Simulation summary

- In4Ga4S3Se5 (P3m1), neutral Ga vacancy (next to 1 In and 3 S), 48-atom cell, from the pure elements: r2SCAN+rVV10 (remark: doubtful: it includes the strain energy of another functional's geometry) E_f 2.55 eV
- monoclinic Hf₃Nb₃TiC₇ (Cm), neutral C monovacancy (V_C) (site 3 of 7), 42-atom supercell, elemental reference states: DFT (r2SCAN) E_f 0.42 eV
- rhombohedral SnGe₃Te₄ (R3m), neutral Ge monovacancy (V_Ge), 32-atom supercell, elemental reference states: DFT-PBEsol E_f 0.54 eV
- rhombohedral Sc₄RuCu₂Zn (R-3m), neutral Cu-on-Ru antisite (Cu_Ru), 32-atom supercell, elemental reference states: hybrid DFT (HSE06) (remark: doubtful: it includes the strain energy of another functional's geometry) E_f 1.11 eV
- tetragonal Ba₂Ti₂O₅ (P4/mmm), neutral Ba monovacancy (V_Ba) (8-fold site), 36-atom supercell, elemental reference states: r2SCAN+SOC (remark: doubtful: it includes the strain energy of another functional's geometry) E_f 3.66 eV
- CaLa6Te8 (I4/mmm), neutral La vacancy, 30-atom cell, from the pure elements: DFT (r2SCAN) E_f 2.39 eV
- trigonal TiVInC (P-3m1), neutral Ti monovacancy (v_Ti), 32-atom supercell, elemental reference states: DFT-PBEsol E_f 5.14 eV
- monoclinic SnZrGe₂O₇ (C2), neutral O monovacancy (V_O) (site 3 of 4), 33-atom supercell, elemental reference states: DFT (LDA) (remark: doubtful: it includes the strain energy of another functional's geometry) E_f 4.18 eV
- orthorhombic ScCoSn₄ (Fmmm), neutral interstitial H (Hᵢ), 24-atom supercell, elemental reference states: PET-MAD-S 1.6 (machine-learned potential) E_f 0.22 eV
- AuCu3-type YPd₃, neutral Y monovacancy (V_Y), 32-atom cell, Pd-rich growth conditions: DFT-PBEsol (remark: doubtful) E_f 2.35 eV
- tetragonal FeCo₂Ga (P4/mmm), neutral Co-on-Fe antisite (Co_Fe), 32-atom supercell, elemental reference states: DFT-PBEsol E_f 0.52 eV
- NpS (Pm-3m), neutral S vacancy, 32-atom cell, Np-rich: DFT-PBEsol E_f 2.12 eV
- rhombohedral Ba₂SrCr₂O₈ (R3m), neutral Ba monovacancy (V_Ba) (6-fold site), 26-atom supercell, elemental reference states: DFT (r2SCAN) (remark: doubtful) E_f 5.95 eV
- triclinic Hf₂Zr₂S₃Se₅ (P1), neutral S monovacancy (V_S) (site 2 of 3), 48-atom supercell, elemental reference states: SevenNet-0+D3(BJ) (machine-learned potential) E_f 3.09 eV
- In5Ga3Se7S (P1), neutral Se interstitial, 32-atom cell, from the pure elements: r2SCAN+rVV10 (remark: doubtful: it includes the strain energy of another functional's geometry) E_f 1.99 eV
- tetragonal WRuNi₂ (P4/mmm), neutral Ni-on-Ru antisite (Ni_Ru), 32-atom supercell, elemental reference states: DFT-PBEsol E_f 0.40 eV